[DFT-r2SCAN] Pt3Sb2 (space group Ibam), (110) slab, 11.1 Å thick film: DOS near EF (about ±0.2 eV) = 0.416 states/eV per atom
[r2SCAN+SOC] RbSmSe2 (space group R-3m): DOS near EF (about ±0.2 eV) = 1.054 states/eV per atom, largest atomic spin magnetic moment = 5.044 Bohr magnetons
[vdW-DF2] Sr2Pt2In (space group C2/c), (010) slab, 5.9 Å thick film: DOS near EF (about ±0.2 eV) = 0.498 states/eV per atom
[r2SCAN+D3(BJ)] Ti6ZnAs2 (space group P-62m): DOS near EF (about ±0.2 eV) = 0.650 states/eV per atom
[DFT-PBEsol] Pt3Cu, (110)-oriented film, film thickness ~10 Å, {100}-oriented with respect to the parent cubic axes: DOS near EF (about ±0.2 eV) = 1.385 states/eV per atom
[DFT-r2SCAN] YbSn3, (111) film, about 11 Å thick: DOS near EF (about ±0.2 eV) = 0.389 states/eV per atom
[r2SCAN+SOC] W2B3 (space group Imm2), (100) slab, 7.6 Å thick film: DOS near EF (about ±0.2 eV) = 0.307 states/eV per atom
[DFT-PBEsol] Ni6GeTe2 (space group I4mm), (100) slab, 7.4 Å thick film: DOS near EF (about ±0.2 eV) = 0.877 states/eV per atom
[DFT-HSE06] Ru4CuAl5, (110)-oriented film, thickness ≈ 9 Å, indexed as {310} in the underlying cubic cell, Ni substituted for the outermost Ru: DOS near EF (about ±0.2 eV) = 0.273 states/eV per atom
[r2SCAN+D3(BJ)] Zr4NbPd3 (space group P4/mmm), (110) slab, 9.6 Å thick film: DOS near EF (about ±0.2 eV) = 1.164 states/eV per atom
[DFT-PBEsol] AuCu2Zn (space group Pmmm), (110) slab, 13.1 Å thick film: DOS near EF (about ±0.2 eV) = 0.292 states/eV per atom
[DFT-r2SCAN] Ti3Sb (space group Pm-3m): DOS near EF (about ±0.2 eV) = 1.309 states/eV per atom, average Fermi velocity = 2.415 10⁵ m/s